First-principles data

* gas-phase reaction Cu(hfac)(NH3) → Cu(hfac) + NH3, hfac: hexafluoroacetylacetonato: a collision-limit estimate on r²SCAN-D4//PBE0-D3(BJ) (remark: not checked against measurements) log10 of an upper bound on the high-pressure rate constant in s⁻¹ (200 °C) 0.4, log10 of an upper bound on the high-pressure rate constant in s⁻¹ (300 °C) 3.3, log10 of an upper bound on the high-pressure rate constant in s⁻¹ (400 °C) 5.4
* outward diffusive transport of nitrogen at the aluminum termination of θ-CuAl2(001), 1.4 nitrogen atoms per square nanometer, reaching the best surface site from the best buried site no deeper than 2.15 Å: r²SCAN+rVV10 on rescaled rev-vdW-DF2 geometries (remark: not checked against measurements) overall barrier (without zero-point energy) 0.73 eV
* hexagonal Zn5Ca (P6/mmm, no. 191), (0001)-oriented single crystal, current in the (0001) plane at 90° to [11-20], completely diffuse boundary scattering at the surfaces: r²SCAN + a Boltzmann size-effect model (remark: not checked against measurements; its bulk resistivity comes from a calculation that missed its lab check) thin-film resistivity at 295 K (5 nm thick) 19.6 μΩ cm, thin-film resistivity at 295 K (10 nm thick) 17.1 μΩ cm, thin-film resistivity at 295 K (20 nm thick) 15.7 μΩ cm
* reaction Al(CH3CH(CH2)CH3)2(CH2CHCH2)* → Al(CH3CH(CH2)CH3)2* + CH2CHCH2* on Al/Rh-terminated RhAl(110): harmonic transition-state theory on rev-vdW-DF2 (remark: this method missed its lab check on barriers; a bond is so stretched that an adsorbate may be little more than its pieces; the barrier may be far too high, as the path may not begin at the reactant's lowest pose; the path may not begin at the reactant's pose; no saddle was found on the path) log10 of the forward rate constant in s⁻¹ (200 °C) 8.5, log10 of the forward rate constant in s⁻¹ (300 °C) 9.3, log10 of the forward rate constant in s⁻¹ (400 °C) 9.9
* clean molybdenum (110) surface, tetrakis(dimethylamido)molybdenum adsorbed on a full inhibitor layer of bis(dimethylamino)dimethylsilane (bound by SiMe2(NMe2)2 → SiC6H17N2* + ½ H2; 2.0 per nm²), supercell area 1.54 nm², p_gas = 10 Pa: transition-state theory on rev-vdW-DF2//r²SCAN+rVV10 (remark: not checked against measurements; its electronic state is in doubt; with estimated vibrations) log10 of the equilibrium fractional coverage by the intact molecule, ignoring reactions (250 °C) -11.1
* wurtzite AlN, silicon atom occupying an aluminum lattice site, charge 0, spin 1/2, about Cs symmetry, nucleus: Al with 4 N at 1.88 to 1.91 Å, 5.22 Å from the atom with the most spin, mean of 2 alike: DD-PBE0 on HSE06 geometries (remark: this charge is never the stable one) quadrupole coupling eQVzz/h of ²⁷Al 2.37 MHz, net spin on the atom (in its Voronoi cell) 0.009 electrons
* GeH4 adsorbed on hydroxylated monoclinic ZrO2(-111), with 4.5 bridging OH per nm², coverage 0.75 per nm², intact: rev-vdW-DF2//r²SCAN+rVV10 (remark: not checked against measurements) adsorption energy (negative if bound) -0.33 eV
* S impurity in a Σ7 [-111](321) symmetric tilt boundary of FCC Rh, with 1.23 solute atoms per square nanometre: r2SCAN meta-GGA (remark: this method missed its lab check) segregation energy from its most stable site in bulk Rh (negative if bound) (most stable site) -1.55 eV
* sphalerite-type Al0.67Sc0.33N with Y occupying 12.5% of the cation sublattice, zero stress, one Al26Sc16Y6N48 special quasirandom structure (SQS): r²SCAN+rVV10 effective coordination number of N 3.7, mean bond length of N 1.986 Å
* gaseous TeCl(NMe2), name: chloro(dimethylamido)tellurium: PBE0-D3(BJ)//ωB97X-D3(BJ) (remark: not checked against measurements) vertical ionization energy 8.19 eV, adiabatic ionization energy 7.72 eV, vertical electron affinity 0.29 eV, adiabatic electron affinity 1.54 eV, anion vertical detachment energy 2.84 eV
* a-InGaZnO4 (cooling rate 3 K/ps), Zn atom (neighbours O at 2.01, 2.01, 2.05 and 2.12 Å; nearest metal Ga at 2.68 Å; 2.0 Å from the defect) at an O vacancy (charge +1; the missing O was bonded to 2 Ga and 1 Zn; nearest metals Ga at 1.8 Å, Zn at 2.0 Å, Ga at 2.6 Å, Ga at 3.0 Å and Zn at 3.5 Å): HSE06 on r²SCAN geometries (remark: not checked against measurements; a learned potential made the glass; the isotropic part lacks core polarization; this form is never the stable one in HSE06) isotropic ⁶⁷Zn hyperfine coupling 40.1 MHz, principal ⁶⁷Zn hyperfine value (smallest in size) 36.9 MHz, principal ⁶⁷Zn hyperfine value (middle in size) 37.5 MHz, principal ⁶⁷Zn hyperfine value (largest in size) 45.8 MHz
* TiI4 adsorbed on the bare (0001) facet of Co, molecular adsorbate, areal density 1.19 nm⁻²: rev-vdW-DF2 (remark: the same calculation in r2SCAN+rVV10 missed its lab check; partly dissociated, with a bond stretched by over 18%) adsorption energy (negative if bound) -4.52 eV
* gas-phase reaction Mn(iPrCp)2 → Mn(iPrCp) + iPrCp: a collision-limit estimate on ωB97M-V//PBE0-D3(BJ) (remark: not checked against measurements; the functionals disagree widely; a ground state's spin is unsure) log10 of an upper bound on the high-pressure rate constant in s⁻¹ (200 °C) -11.2, log10 of an upper bound on the high-pressure rate constant in s⁻¹ (300 °C) -5.2, log10 of an upper bound on the high-pressure rate constant in s⁻¹ (400 °C) -1.0
* clean Cu2O(111) surface, ordered monolayer of the carboxylic acid C12H24O2 (R-COOH → RCOO* + H*, R = undecyl, H* on a surface anion): r²SCAN+rVV10 on rev-vdW-DF2 geometries (remark: not checked against measurements; a non-stoichiometric surface may be more stable; a small difference, which magnifies errors; at one density or more, not every molecule is bonded to the surface; at one density or more, protons moved, so the layer isn't quite the equation's product; at one density or more, includes a rearrangement of the surface) reaction energy per added molecule (on going from 3.23 to 4.84 per nm², negative if favourable) -1.9 eV
* Ti + Cr system (two neutral atoms in free space), lowest electronic state found, relative to the separated-atom limit: scalar-relativistic ωB97M-V (remark: not checked against measurements) interaction energy (1.1 Å apart) 30.82 eV, interaction energy (1.2 Å apart) 17.17 eV, interaction energy (1.3 Å apart) 9.225 eV, interaction energy (1.4 Å apart) 4.593 eV, interaction energy (1.5 Å apart) 2.339 eV, interaction energy (1.6 Å apart) 1.098 eV
* single Cl-for-Si substitution 5.4 Å under the terminating Sc plane of ScSi(010), axes c < a < b: rev-vdW-DF2 (remark: run without spin, though it may be magnetic) height of Cl above the clean surface's top atoms -4.61 Å, displacement of Cl from the lattice site 0.78 Å, distance from Cl to the nearest Sc 2.36 Å, Bader charge of Cl -0.98 e, largest displacement of a host atom 0.38 Å
* surface formed by adsorbing 1.1 HF per nm² on hydroxylated MgO(111) with 13.1 bridging OH groups per nm², reaction HF(g) → HF(surface, split or whole), 0.92 nm² surface cell: rev-vdW-DF2//r²SCAN+rVV10 (remark: not checked against measurements; a rebuilt layer, which a real surface needn't reach) mean reaction energy (from zero up to this coverage) -1.48 eV
* H/Si(100)-(2×1) at one H per dimer atom, Si3H8 adsorbed, 1.18 nm² supercell: r²SCAN+rVV10 change in the cell's dipole moment on adsorption (positive if its positive end points outward) -0.03 e Å, zero-point correction to the adsorption energy 0.03 eV, harmonic entropy of adsorption (250 °C, 1 bar) -168 J/(mol K)
* amorphous GeSe2, reaction Se-Se + HF → Se-F + H-Se of one molecule with one Se-Se bond, at one 2.41 Å bond picked for a low transition state and for a low product, with the attacked Se bonded to 1 Ge and 1 Se, and the leaving Se to 1 Ge and 1 Se at an angle of 86° to the bond: r²SCAN+rVV10 (remark: barely checked against measurements; a learned potential made the glass; probably about 0.2 eV too low, to judge by coupled cluster on molecules) transition-state energy (relative to the free gas and the empty glass) 0.87 eV, activation barrier (from the molecule's lowest state beside the bond) 1.42 eV
* interstitial metal atom, Ir, in organosilicate low-k dielectric (SiCOH) with [CH3]/[Si] = 2/3, energetically preferred site of each cell, arithmetic mean over cells: r²SCAN+rVV10 on r²SCAN geometries (remark: not checked against measurements; the glass is a bond-switching model) transition level above valence band (+1/0) 2.79 eV, transition level above valence band (0/-1) 3.82 eV
* monoclinic HfO2, fluorine–vacancy defect pair (F_O–V_O), charge -2, spin 1/2, on the O site with 4 Hf at a mean 2.20 Å and the O site with 3 Hf at a mean 2.08 Å, about C1 symmetry, nucleus: Hf with 6 O at 2.06 to 2.32 Å, with the most spin: r²SCAN on HSE06 geometries (remark: hardly checked against measurements for such a metal; the orbital term is left out, and may be large; the isotropic part lacks core polarization) isotropic ¹⁷⁷Hf hyperfine coupling a -1.88 MHz, axial ¹⁷⁷Hf hyperfine coupling b (A∥ = a + 2b) 6.01 MHz
* bare W(110) substrate, ordered monolayer of the thiol C6H6S (R-SH → RS* + ½ H2, R = phenyl), packing density 4.04 molecules/nm², 2 per supercell: optB88-vdW on rev-vdW-DF2 geometries (remark: this kind of calculation missed its lab check; such changes were mostly too negative; noisy by about 0.05 eV) change in work function on coating -1.87 eV
* bixbyite In2O3 (Ia-3), H migration by the interstitial mechanism, path: the lowest for long-range travel, charge +1: r2SCAN meta-GGA (remark: not checked against measurements) lowest principal value of the saddle's elastic dipole less the ground state's orientation average (positive if it expands the crystal) -1.5 eV, middle principal value of the saddle's elastic dipole less the ground state's orientation average (positive if it expands the crystal) 1.0 eV, highest principal value of the saddle's elastic dipole less the ground state's orientation average (positive if it expands the crystal) 5.1 eV
* Br + Ag system (two neutral atoms in free space), lowest electronic state found, unrestricted calculation: scalar-relativistic r²SCAN (remark: spin-contaminated, so the true ground state's may differ) net number of unpaired spins (0.4 Å apart) 0.00, net number of unpaired spins (0.7 Å apart) 0.00